β-Si3N4(0001) with 6.0 NH2 and 6.0 NH per nm², surface N atom (bonded to 2 H and Si, and to Hf of the adsorbate; donating 2 H bonds to N; level with the adsorbate-free surface's top heavy atom) beside intact adsorbed HfI4, coverage 0.67 per nm² by r2SCAN+rVV10 => smallest bond length d(N–H) 1.04 Å, maximum N–H bond length 1.05 Å, nitrogen–silicon bond length 1.82 Å, bond length between surface N and adsorbate Hf 2.20 Å, min. donated HB length (H···N) 1.84 Å